According to HSE06, RhGaS (space group Pmn21) has a lowest q = 0 optical phonon frequency ν_opt (minus sign if imaginary) of 86.32 1/cm. At the r2SCAN+D3(BJ)-ATM level, BaBeGeO4 (space group No. 8) (lattice fixed to that of BaBeSiO4) shows an average ε∞ of 3.047 and a directionally averaged long-wavelength refractive index of 1.746. According to DD-RSH-CAM, K2AgOBr (space group No. 123) has a calculated band gap of 4.1 eV. At the PET-OMat-S (machine-learned potential) level, HfNiAs (space group No. 194) (remark: without LO-TO splitting) shows a highest-frequency Γ mode without LO–TO splitting of 331 1/cm. At the r2SCAN level, MgLa2SiO6 (space group No. 12) (lattice fixed to that of MgLa2TiO6) (remark: without LO-TO splitting) shows a highest-frequency Γ mode without LO–TO splitting of 675 1/cm. At the r2SCAN+D3(BJ) level, InSbS3 (space group No. 36) (ε_[010] = +2.4%, uniaxial) shows a lowest q = 0 optical phonon frequency ν_opt (minus sign if imaginary) of 28.21 1/cm. According to r2SCAN, CuAlSTe (space group No. 9) (+1% biaxial strain parallel to (001)) has a static dielectric constant κ of 10. At the PBEsol level, Nb4ZnGaC2 (space group P-6m2) shows a density of states within about 0.2 eV of the Fermi energy of 0.392 states/eV per atom, an arithmetic mean of the Voigt and Reuss shear moduli of 108.8 GPa, a Young's modulus (Voigt–Reuss–Hill average) of 271.6 GPa, an elastic stiffness coefficient c11 of 337.1 GPa, an elastic stiffness coefficient c12 of 103.0 GPa and an elastic stiffness coefficient c13 of 118.9 GPa. At the HSE06+D3 level, ordered Al0.25Ga0.75Se0.5S0.5 (space group No. 6) shows an average bond length from Ga to its 4 closest atoms of 2.420 Å and an average bond length from Al to its 4 closest atoms of 2.383 Å. According to r2SCAN, TaHfMoRh (space group No. 99) (remark: doubtful) has a ⟨vF⟩ of 3.398 10⁵ m/s. According to HLE16, ordered K0.5Na1.5S (space group No. 115) has an average electron effective mass of 0.45 m_0. According to HSE06, Sn6STe5 (space group No. 164) (at 1 gigapascals) has a calculated band gap of 0.0 eV. According to PBEsol, Hf2WGa3 (space group R-3m) (on the lattice of Hf2WAl3) has a lowest q = 0 optical phonon frequency ν_opt (minus sign if imaginary) of 66.53 1/cm. At the PBEsol level, ordered InP0.4As0.4Sb0.2 (space group No. 119) shows an elastic stiffness coefficient c44 of 34.43 GPa, a Hill-averaged Poisson ratio of 0.298, a HV (empirical estimate) of 3.965 GPa, a polycrystalline longitudinal sound velocity of 4.136 km s⁻¹, a transverse elastic wave velocity in the polycrystal of 2.219 km s⁻¹ and a Debye temperature from elastic wave velocities of 242.2 K. According to HSE06, Zr4AgGa (space group No. 97) (ε_[100] = -2.4%, uniaxial) has a volume of 21 Å3/atom. According to r2SCAN, PdAl (space group No. 221) (lattice fixed to that of PdCu) has an electron-phonon resistivity at 300 K of 6 uOhm cm.